With r2SCAN ΔSCF on r2SCAN+rVV10 geometries, we obtain for a surface Zr atom (bonded to 6 O, and to F of the adsorbate; 1.1 Å below the adsorbate-free surface's top heavy atom) beside intact adsorbed CHF3 on bare monoclinic ZrO2(-111) (coverage 0.75 per nm²) (remark: its lab check passed, but had no case like this; less sure for a transition metal in a compound) a Zr 3d5/2 chemical shift referenced to the substrate's own Zr 3d5/2 line of 0.21 eV, a Zr 3d5/2 CLS in the initial-state approximation, relative to the substrate peak of 0.15 eV and a final-state contribution to the Zr 3d5/2 core-level shift relative to the substrate peak of 0.06 eV.